Crystal & Space group & System & Functional & Remark & Result \\
\hline
La₂Co₇PtSi₂ & No. 12 & - & MACE-MPA-0 (machine-learned potential) & - & ΔEf -0.39 eV/atom \\
NaLiCuAs & No. 40 & - & PBEsol+U & - & CBM effective mass 0.37 mₑ \\
ScFeSi(100) surface & No. 139 & 7.7 Å thick & DFT (r2SCAN) & - & magnetic moment per atom 0.54 μB per atom \\
La₉Co₂Sn₃ & No. 164 & neutral missing lanthanum atom (v(La)) (13-fold site), supercell of 28 atoms & DFT (r2SCAN) & doubtful: the result may have an error that comes from the set-up or the analysis & average outward displacement of the defect's nearest neighbors 0.091 angstrom \\